Calculated properties

Compound & Space group & Theory & Result \\
\hline
GdScCu4 & P21/m & DFT-HSE06 & computed energy gap 0.0 eV \\
VCo2PdN & P4/mmm & DFT-r2SCAN & net magnetic moment μ 0.8 μB per atom \\